## orthorhombic Al5 Au3 Sc2 (space group Cmc21)
DFT (r2SCAN) results
D(EF) with spin-orbit interaction: 0.28 per eV per atom

## cubic Al1 Fe2 W1 (space group Fm-3m)
DFT (r2SCAN) results
highest spin moment in any atom-centred sphere: 1.86 μB

## olivine Mn2GeS4
DFT (r2SCAN) results
band gap pressure coefficient: -49.5 meV/GPa
calculated hydrostatic deformation potential of the gap (dE_g/dlnV): 2.92 eV
calculated volume deformation potential of the minimum direct band gap: 3.09 eV
logarithmic volume derivative of the magnetic moment: 0.18
bulk modulus of elasticity: 59.0 GPa

## cubic Li3 S4 V1 (space group P-43m)
r2SCAN+rVV10 results
Vzz at the Li nucleus: -0.057 ×10²¹ V/m²
EFG asymmetry (Li): 0.00
Li quadrupolar coupling magnitude: 0.056 MHz
max. NQR freq. (Li): 0.028 MHz
Vzz at the V nucleus: 0.00 ×10²¹ V/m²
Vzz at the S nucleus: 1.11 ×10²¹ V/m²

## TlMgRu2O8 (space group C2/m)
DFT (r2SCAN) results
net magnetization: 0.18 T
electron spin polarisation at εF: 100 %

## Pd5ZnSe (space group P4/mmm)
DFT (r2SCAN) results
Im ε_inter at ħω = 0.5 eV: 25
Im ε_inter at ħω = 0.75 eV: 36
Im ε_inter at ħω = 1 eV: 72
Im ε_inter at ħω = 1.25 eV: 57
Im ε_inter at ħω = 1.5 eV: 46
Im ε_inter at ħω = 2 eV: 22

## orthorhombic Ba1 Ga2 Si2 Sr2 (space group Immm)
DFT (r2SCAN) results
light transmittance τv of a 10 nm layer: 30 %
hyperbolic window width: 0.35 eV
average interband ε₂ between 800 and 2500 nm: 7.8

## orthorhombic B4 Ca2 Ru5 (space group Fmmm)
DFT (r2SCAN) results
bulk modulus B: 169 GPa

## Ce2W2N5H (space group Amm2)
DFT (r2SCAN) results
net magnetization: 0.16 T
electron spin polarisation at εF: 60 %

## monoclinic Fe1 N2 Se2 (space group C2/m)
r2SCAN+rVV10 results
colour parameter L*: 61
CIELAB a*: 11
CIE 1976 b* coordinate: -5
CIELAB chroma C*: 12

## BiAl2Te4 (space group I4/m)
r2SCAN+rVV10 results
cell volume per atom: 33.1 Å³/atom

## tetragonal Ca4 Co2 N4 Sr1 (space group P4/ncc)
DFT (r2SCAN) results
mean Sr Bader volume: 21.1 Å³
mean Ca Bader volume: 14.0 Å³
mean Co Bader volume: 23.2 Å³
mean N Bader volume: 19.5 Å³

## monoclinic Ba2 Mg1 Zn2 (space group C2/c)
DFT (r2SCAN) results
real part of the dielectric function at 633 nm: -9.6
dielectric loss factor ε″ at 633 nm wavelength: 9.6

## La2FeAlO6 (space group R-3)
r2SCAN+U results
dNN(Al–O): 1.91 Å
dNN(Fe–O): 2.01 Å
dNN(La–O): 2.44 Å

## La2AuInTe5 (space group Cmc21)
r2SCAN+rVV10 shifted to the HSE06 gap results
refractive index along the a axis at 589 nm: 4.04
index of refraction for b-polarized light (589 nm): 4.28
refractive index nc at 589 nm: 4.15

## cubic At1 Mo1 S1 (space group F-43m)
hybrid DFT (HSE06) results
calculated lowest direct bandgap: 1.66 eV
calculated SOC-corrected band gap: 0.77 eV
calculated spin-orbit-corrected direct band-gap energy: 1.59 eV